Computed values

Compound	Space group	Case	Functional	Remark	Result
RhNi3	Pm-3m	-	HSE	doubtful: it includes the strain energy of another functional's geometry	E_form -0.08 eV atom⁻¹
Ti3CAs	Cmcm	-	mBEEF	doubtful: it includes the strain energy of another functional's geometry	E_form -1.00 eV atom⁻¹
Sc2Ni2Zn(010) surface	Immm	10.2 Å thick	HSE	-	E_vac − EF 3.48 eV
Ca4Au3Sb	I4/mmm	Ag substituting for Au (14-fold site), 1 in 12	r²SCAN	-	DOS within ~0.4 eV of EF 0.431 states/eV per atom
bcc elemental iron	Im-3m	W_Fe, substitution level 1/32	r²SCAN+rVV10	-	DOS within ~0.4 eV of EF 0.716 states/eV per atom; spin polarisation near the Fermi level -46.02 %; total spin moment per cell 77.62 μB; max. atomic spin moment ms 2.772 μB
B2 cobalt monoaluminide	-	-	MS-PBEl	-	DOS within ~0.4 eV of EF 0.462 states/eV per atom
BeZn3SeTe3	Cm	(010) surface, 4.1 Å film	GGA-PBEsol	-	surface energy σ 0.26 J/m2
Rh2Ni2AsP	P4mm	V_As^{0}, 24-atom simulation cell	HSE	doubtful: the average over energy may be far from the value at the Fermi level itself, and can even change the other way	DOS within ~0.4 eV of EF 0.465 states/eV per atom
Ca4Au2Ge(10-11) surface	R-3m	8.6 Å thick	GGA-PBEsol	-	E_vac − EF 2.69 eV
CsAuS	Cmcm	-	r²SCAN	-	unit-cell parameter a 7.042 Å; unit cell dimension b 8.513 Å; c-axis length 6.801 Å; D_calc 5.897 g/cm³; average nearest-neighbor distance 2.733 Å; minimum interatomic distance 2.320 Å
Cu2MnGaSe4	I-42m	neutral Ga-on-Mn antisite, 32-atom cell	GGA-PBEsol	-	DOS within ~0.4 eV of EF 0.317 states/eV per atom; spin polarisation near the Fermi level 59.22 %; total spin moment per cell 12 μB; max. atomic spin moment ms 3.837 μB
La2SnO5	Pbam	-	HISS	-	bulk modulus K 171 GPa